DFT results

A Zn atom (bonded to 3 O; 3.98 Å from the defect) at interstitial H (charge -1; as a hydroxyl; nearest metals Zn at 2.3 Å, Zn at 2.5 Å, Zn at 2.7 Å, In at 2.7 Å and In at 2.7 Å) in amorphous In-Zn oxide (In:Zn = 1:3) was studied in HSE06 on r2SCAN geometries (remark: such values missed their lab check; a learned potential made the glass; it may ionize in a larger cell; metals trap two of the electrons, and in HSE06 such forms are almost never as stable as charge +1), where its ⁶⁷Zn quadrupole coupling constant (C_Q) equals 55.4 MHz. Within r²SCAN, a Zn atom (neighbours O at 1.82, 1.84 and 1.97 Å; nearest metal Zn at 2.75 Å; 2.13 Å from the defect) at an O vacancy (charge +2; the missing O was bonded to 2 Ga and 2 Zn; nearest metals Zn at 2.1 Å, Ga at 2.5 Å, Ga at 2.6 Å, Ga at 2.6 Å and Zn at 2.7 Å) in amorphous gallium-zinc oxide (1:2 Ga:Zn) (remark: such values missed their lab check; a learned potential made the glass) is found to have a ⁶⁷Zn quadrupole coupling constant (C_Q) of 52.3 MHz and a η_Q of 0.58. A Zn atom (bonded to 4 O at 1.91 to 2.09 Å) in amorphous indium-zinc oxide (1:5 In:Zn) (sample 6, generated by quenching, no defect introduced) was studied in LAK on r2SCAN geometries (remark: such values missed their lab check; a learned potential made the glass), where its ⁶⁷Zn quadrupole coupling constant (C_Q) equals 36.7 MHz. Within HSE06 on r2SCAN geometries, a Zn atom (bonded to 4 O; 3.84 Å from the defect) at interstitial H (charge +1; as a hydroxyl; nearest metals Zn at 2.4 Å, In at 2.5 Å, Zn at 2.5 Å, In at 2.9 Å and Zn at 3.1 Å) in amorphous indium-zinc oxide (2:1 In:Zn) (remark: such values missed their lab check; a learned potential made the glass) is found to have a ⁶⁷Zn quadrupole coupling constant (C_Q) of 35.3 MHz. A Zn atom (bonded to 4 O; 3.04 Å from the defect) at an O vacancy (charge +2; the missing O was bonded to 1 In and 3 Zn; nearest metals Zn at 2.2 Å, Zn at 2.2 Å, Zn at 2.3 Å, In at 2.4 Å and Zn at 3.0 Å) in a-In–Ga–Zn–O with cation ratio In:Ga:Zn = 1:3:6 was studied in r²SCAN (remark: such values missed their lab check; a learned potential made the glass; includes a lasting rearrangement of the glass; the sign means little, as η is near 1), where its ⁶⁷Zn quadrupole coupling constant (C_Q) equals 20.0 MHz and its η_Q equals 0.94. A Zn atom (bonded to 5 O; 3.90 Å from the defect) at an O vacancy holding two H (charge 0; as two H on metals; the missing O was bonded to 3 In and 1 Zn; nearest metals In at 2.0 Å, Zn at 2.3 Å, In at 2.5 Å, In at 2.5 Å and Zn at 2.6 Å) in a-In–Ga–Zn–O with cation ratio In:Ga:Zn = 2:1:3 was studied in r²SCAN (remark: such values missed their lab check; a learned potential made the glass), where its ⁶⁷Zn quadrupole coupling constant (C_Q) equals -6.9 MHz and its η_Q equals 0.46. Within LAK on r2SCAN geometries, a Zn atom (bonded to 4 O; 3.54 Å from the defect) at an O vacancy (charge 0; the missing O was bonded to 2 In, 1 Ga and 1 Zn; nearest metals Ga at 2.2 Å, Zn at 2.2 Å, In at 2.3 Å, In at 2.6 Å and In at 3.0 Å) in a-In–Ga–Zn–O with cation ratio In:Ga:Zn = 2:1:1 (remark: such values missed their lab check; a learned potential made the glass; includes a lasting rearrangement of the glass) is found to have a ⁶⁷Zn quadrupole coupling constant (C_Q) of 19.2 MHz. A Zn atom (bonded to 4 O at 1.91 to 2.07 Å) in amorphous Ga-Zn oxide (Ga:Zn = 5:1) (defect-free, quenched sample 3) was studied in LAK on r2SCAN geometries (remark: such values missed their lab check; a learned potential made the glass), where its ⁶⁷Zn quadrupole coupling constant (C_Q) equals -13.7 MHz.